cubic AgRu$_{7}$ (space group #225), with the lattice vectors of AgAl$_{7}$ | optB86b-vdW | density of states within about 0.2 eV of the Fermi level: 1.668 states/eV per atom
monoclinic Fe$_{2}$As$_{2}$O$_{7}$ (space group #14), with the lattice vectors of Fe$_{2}$P$_{2}$O$_{7}$ | DFT-HSE06 | magnetic moment: 0.73 μB/atom
monoclinic Nb$_{2}$Ru$_{7}$Co$_{3}$ (space group #6) | SevenNet-0 (machine-learned potential) | bulk modulus: 256 GPa
tetragonal Pb$_{4}$HgSe$_{2}$Te$_{3}$ (space group #107) | PET-OMat-S (machine-learned potential) (remark: without LO-TO splitting) | highest zone-center phonon: 126 cm-1
trigonal CsMnCoCl$_{6}$ (space group #149) | DFT-r2SCAN (remark: doubtful: it includes the strain energy of another functional's geometry) | formation energy: -1.32 eV/atom
tetragonal Ti$_{6}$AlInN$_{2}$ (space group #123) | DFT-r2SCAN | formation energy: -1.03 eV/atom
SmAgPb (space group P63mc), +2.25% shear strain between [1-100] and [0001] | DFT-PBEsol | spin polarisation near the Fermi level: 84.91 % | largest spin moment on one atom: 5.625 μB | shear stress: 0.708 GPa
BaAlInPo4 (space group P4222) | DFT-PBEsol | median energy of the optical transitions: 3.104 eV | energy relative to the I222 order: 1.972 meV/atom
cubic Ga$_{2}$RuIr (space group #225) | GW (G0W0 from PBE) | theoretical band gap: 0.00 eV
Mg2In4AlZnSn4 (space group I222), -1.5% biaxial strain in the (010) plane | DFT-PBEsol | density of states within about 0.4 eV of the Fermi level: 0.372 states/eV per atom | mean in-plane stress, positive in tension: -1.545 GPa
tetragonal HgTa$_{2}$O$_{6}$ (space group #136) | DFT-PBEsol | hole mass (harmonic mean over directions): 2.062 m_e | shear modulus (Hill average): 61.74 GPa | Young's modulus (Hill average): 167.2 GPa | elastic constant C11: 234.8 GPa | elastic constant C12: 159.9 GPa | elastic constant C13: 159.4 GPa
triclinic Ru$_{2}$PdNiSiGe$_{3}$ (space group #1), P1 chemical order, 50% hetero-pairs | N12 (remark: doubtful: it includes the strain energy of another functional's geometry) | energy relative to the Cm order: -2.471 meV/atom
rhombohedral Li$_{7}$TaO$_{6}$ (space group #146), [11$\bar{2}$0]–[1$\bar{1}$00] shear strain: +3% | LMBJ | theoretical smallest direct gap: 6.383 eV
tetragonal RbMg$_{4}$Bi$_{3}$ (space group #123) | PET-OMAD-S+D3(BJ) (machine-learned potential) | shear modulus (Hill average): 15.41 GPa | Young's modulus (Hill average): 39.10 GPa | elastic constant C11: 59.06 GPa | elastic constant C12: 13.90 GPa | elastic constant C13: 15.47 GPa | elastic constant C33: 46.69 GPa
tetragonal Na$_{5}$CuO$_{2}$Te (space group #123) | DFT-HSE06 | electron effective mass: 0.53 m_e
In5Ga3Te4Se4 (space group P3m1), -1.5% biaxial strain in the (0001) plane | TASK | theoretical smallest direct gap: 1.044 eV
cubic Pt$_{7}$Al (space group #225) | DFT-PBEsol | lowest optical phonon at the zone centre (negative if imaginary): 50.27 cm⁻¹
monoclinic PbH$_{3}$BCl$_{5}$NSi (space group #11) | HSE06+D3(BJ) | theoretical band gap: 5.79 eV
tetragonal Hf$_{2}$ZrMoO$_{8}$ (space group #111) | DFT-r2SCAN (remark: doubtful) | electron effective mass: 2.14 m_e
tetragonal CO$_{2}$ (space group #136), P = 8 GPa | HSE06+D3 | change in volume: -29.86 %
orthorhombic Hf$_{4}$Ti$_{2}$SiGe$_{3}$ (space group #38), uniaxial strain ∥ [100]: +2.4% | DFT-HSE06 | volume: 17.9 Å³/atom
Cd3ZnS2Se2 (space group R-3m) | DFT-PBEsol | volume: 20.1 Å³/atom
monoclinic C$_{8}$H$_{20}$AsLiO$_{4}$ (space group #15), P = 6 GPa | PBEsol+D3(BJ) | magnetic moment: 0.06 μB/atom
orthorhombic CaYCo$_{2}$Ga (space group #44) | HISS (remark: doubtful: it relaxed to a cell whose proportions differ from the given one's by over 8%) | theoretical band gap: 0.00 eV
Li3BiO4 (space group P2/c) | DFT-PBEsol | theoretical band gap: 1.59 eV
UAl2 (space group Fd-3m), +2% uniaxial strain along [001] | DFT-PBEsol | theoretical band gap: 0.00 eV [experiment: unstrained UAl2 (Fd-3m): band gap = 0 eV (a metal, no gap)]
tetragonal Zr$_{7}$Mo (space group #139) | DFT-r2SCAN | density of states within about 0.2 eV of the Fermi level: 1.480 states/eV per atom
orthorhombic TiTaRe$_{3}$ (space group #42) | DFT-r2SCAN | volume: 15.5 Å³/atom
orthorhombic LuPdAl (space group #62) | DFT-PBEsol | theoretical band gap: 0.00 eV
trigonal CdBi$_{2}$ (space group #164) | vdW-DF2 | bulk modulus: 20 GPa
hexagonal RhCo$_{3}$ (space group #187) | WC | magnetic moment: 1.38 μB/atom
orthorhombic CuAlTe$_{2}$ (space group #43) | MACE-MPA-0 (machine-learned potential) | volume: 28.3 Å³/atom